Calculated properties

HISS predicts that a Ca3InO(11-20) slab [P63/mmc, No. 194] (10.2 Å thick film) has a work function of 3.4 eV.

DFT (r2SCAN) gives a Nb6C5N(10-10) slab [P-31m, No. 162] (4.6 Å thick film) a work function of 4.0 eV.

DFT-PBEsol predicts that the (11-20) surface of La2CoSi [R3m] (6.1 Å film) has a work function of 3.0 eV.

DFT-PBEsol predicts that a MgCrF6(11-20) slab [P312, No. 149] (7.2 Å thick film) has a work function of 8.1 eV.